DFT results

the second transition state in the aqueous cleavage of the Al-P bond of Al(OH)2(H2O)-PH2 (a cluster model of AlP) by acid hydrolysis with H3O⁺ (3 further explicit waters, etchant at 1 mol/L, hydrolysis; at this point: Al-P breaks) was studied in B3LYP-D4/C-PCM, where its Al(central)–P(leaving) bond length equals 2.950 angstrom and its magnitude of the unstable-mode frequency equals 72 cm-1. Within B3LYP-D4/C-PCM, the third intermediate (INT3) in the aqueous H3PO4 cleavage of the Al-P bond of AlCl2(H2O)-PH2, a cluster model of AlP (3 further explicit waters, etchant at 1 mol/L, a path on which the metal first binds the new group; at this point: with the bond whole and a new group other than water on the metal) is found to have an Al(central)–P(leaving) bond length of 2.572 angstrom. the intermediate of Al-P bond oxidation by Br2 in water, computed on the AlCl2(H2O)-PH2 cluster model of AlP (3 further explicit waters, etchant at 1 mol/L, multistep oxidation; at this point: with the bond whole and no new group other than water on the metal after the oxidant has split) was studied in B3LYP-D4/C-PCM, where its Al(central)–P(leaving) bond length equals 2.585 angstrom.